r2SCAN predicts that CsUTaO6 [Imma] has a formation energy of -3.09 eV per atom.
r2SCAN+U predicts that Ca₂CoRuO₅ [Cc] has a formation energy of -2.16 eV per atom.
r2SCAN+U predicts that K₂MnPdCl₆ [P4/m] has a formation energy of -1.59 eV per atom.
r2SCAN+rVV10 gives dicesium sulfide [Fm3̄m] a formation energy of -1.26 eV per atom. In the lab, Cs2S (Pnma) shows a formation enthalpy of -359.8 kJ/mol (single crystal, 298 K).
r2SCAN gives LaNi4PdAs3 [Cmcm] a formation energy of -0.61 eV per atom.
r2SCAN+U gives La₂MgVO₆ [P2₁/c] a formation energy of -3.33 eV per atom.
r2SCAN gives ScIrAs [Pnma] a formation energy of -1.06 eV per atom.
HSE06 gives ordered In₀.₇₅Al₀.₂₅P [Pm] a formation energy of -0.42 eV per atom.
r2SCAN+rVV10 predicts that GdZnBr₅ [P4/n] has a formation energy of -1.59 eV per atom.
r2SCAN predicts that KFeZr₂Se₅ [P2₁/m] has a formation energy of -1.31 eV per atom.
r2SCAN+U+rVV10 gives ZnFeOCl₃ [P2₁] a formation energy of -1.27 eV per atom.
r2SCAN gives CsCu₂AsO₄ [I4/mcm] a formation energy of -1.20 eV per atom.
r2SCAN predicts that IrSbI [P21/c] has a formation energy of 0.04 eV per atom.
r2SCAN gives LiCoIn₂ [Fm3̄m] a formation energy of -0.07 eV per atom.
r2SCAN predicts that Y₂Ni₂Pb [Cmmm] has a formation energy of -0.52 eV per atom.
PBE gives NdPdSi [P6₃/mmc] a formation energy of -0.89 eV per atom.
r2SCAN predicts that ordered Hf₀.₅Ti₀.₅Ni₃ [P4/mmm] has a formation energy of -0.45 eV per atom.
r2SCAN predicts that Sr₂ZnIrO₆ [P2₁/c] has a formation energy of -2.01 eV per atom.
r2SCAN predicts that Mg₄Ni₃O₈ [I4/mmm] has a formation energy of -2.14 eV per atom.
r2SCAN+U gives Ca2MnTeO6 [R-3] a formation energy of -2.39 eV per atom.
r2SCAN+rVV10 predicts that strontium metaborate [C2/c] has a formation energy of -2.95 eV per atom.
r2SCAN gives K₃Er₂Sb₃ [Cmcm] a formation energy of -0.84 eV per atom.
HSE06 gives TiSeS₂ [P2₁/m] a formation energy of -1.04 eV per atom.
r2SCAN predicts that ScNiSn [Pnma] has a formation energy of -0.65 eV per atom.